Calculated properties

formula, symmetry, system, method, calculated smallest direct gap [eV], experiment
Br₃CsPb, I4/mcm, -, PBE0@PBE, 2.745, -
Al₂LaO₆Y, R32, 8 GPa, HSE06@PBE, 6.661, -
orthorhombic Ca₂Si, Pnma, -3% [010] uniaxial strain, DFT-PBEsol, 0.335, "unstrained Ca2Si (Pnma): band gap 0.9 eV (298 K, from conductivity slope or optical absorption edge, not stated which)"
ordered Si₀.₅Ge₂.₅N₄, Pm, (001)-plane biaxial strain: -0.8%, rSCAN, 3.171, -
ScGe2SbTe5, P3m1, at 1 GPa, SCAN, 0.287, -
ordered Cd₀.₅Hg₀.₅Se₀.₅Te₀.₅, P3m1, -1% [0001] uniaxial strain, DFT-HSE06, 0.281, -
GeN₄O₂Si₂Ti, P1, "uniaxial strain ∥ [010]: +2.4%, transverse dimensions constant", DFT-PBEsol, 2.806, -
MgTiO3, C2/m, +3% biaxial strain in the (001) plane, DFT-HSE06, 4.670, unstrained MgTiO3 (R-3): band gap 3.7 eV (298 K)